Simulation summary

r²SCAN+rVV10 predicts that Al4Ge9SiO26 in P1 has a computed direct band gap of 3.90 eV.

r²SCAN+rVV10 gives (H3O)CdI2Cl in P-3m1 a V/N of 21.5 Å^3/atom.

HSE06 predicts that Cs2HgO2 in I4/mmm has a computed direct band gap of 3.58 eV.

r²SCAN predicts that Pd₂IrSbTe₂ in Pnma, orthorhombic has a G of 32 GPa and a modulus of elasticity in tension of 88 GPa.

r²SCAN+rVV10 gives LiSbO3 in Pnna a ρ of 5.47 g/cm3, a ΔE vs. competing phases of -48 meV per atom and a cohesive energy per atom of 4.47 eV atom⁻¹.

r²SCAN gives La23TcO25(O2)11F in Pm a ρ of 6.08 g/cm3 and a cohesive energy per atom of 6.26 eV atom⁻¹.

r²SCAN predicts that V₃Ge₅As in C2, monoclinic (remark: the magnetic order is undecided) has a net magnetic moment μ of 0.21 μB per atom.

r²SCAN gives BiO2 in C2/c an enthalpy of formation of -1.06 eV atom⁻¹.

HSE06 gives the neutral point defect v(O) in Tl₃Y₅O₁₂ in Pba2, orthorhombic a M_tot(with vacancy) − M_tot(pristine) of 0.00 μB.

r²SCAN gives KSc₂V₄Si₈O₂₄ in C2/m, monoclinic a V/N of 12.2 Å^3/atom.

RPBE gives the (10-10) surface of Ti3SiN2 in P63/mmc an E_ads(H) from RPBE of -0.14 eV.

r²SCAN+rVV10 gives BaThSbS (101̄7) in R3m, rhombohedral a γ_surf of 0.76 J m-2.